First-principles data

Within r2SCAN, Au3Ag4 [I4/mmm, no. 139] is found to have a formation energy of -0.03 eV atom⁻¹. ScTiNb2Si2 [Ima2, no. 46] was studied in PBEsol, where its formation energy equals -0.63 eV atom⁻¹. Mg2PSb3 [Cmc21] was studied in GAM, where its formation energy equals 0.27 eV atom⁻¹. diantimony pentoxide [Cmmm, no. 65] was studied in TM, where its formation energy equals -1.36 eV atom⁻¹. In the lab, Sb2O5 (cubic) shows a formation enthalpy of -234.4 kcal/mol (298 K).